Within derived from HSE06 and from r2SCAN's bands fitted to HSE06's (with spin-orbit coupling), ordered Hg0.2Zn0.8Te (Imm2, orthorhombic) (temperature: 300, bands: hse06, carriers: electrons, doping: 19) is found to have a theoretical Eg (with SOC) of 1.40 eV.